| Formula | Functional | Remark | Reaction enthalpy at 298 K [eV] |
|---|---|---|---|
| reaction Ir(CH2CHCH2)3(g) + 6 HCHO(g) → Ir(s) + 9/2 C2H4(g) + 6 CO(g) + 9/2 H2(g) | ωB97M(2) with measured sublimation enthalpies | the same calculation in ωB97M-V missed its lab check | 0.70 |
| reaction RhCp(CO)2(g) + 1/2 H2(g) → Rh(s) + CpH(g) + 2 CO(g) | ωB97M(2) with measured sublimation enthalpies | the same calculation in ωB97M-V missed its lab check | 1.03 |
| deposition of NbSi₂(s) from NbBr₅(g) and 13/4 SiH₃N(CH₃)₂(g), releasing 5/4 SiBr₄(g), 13/4 CH₃NCH₂(g) and 13/2 H₂(g) | ωB97M(2) with measured sublimation enthalpies and rev-vdW-DF2's formation energy of the solid | the same calculation in ωB97M-V missed its lab check | 1.68 |
| reaction Mo(N(CH3)2)4(g) → Mo(s) + 4 HCN(g) + 4 H2(g) + 4 CH3(g) | ωB97M-V with measured sublimation enthalpies | this method missed its lab check | 10.53 |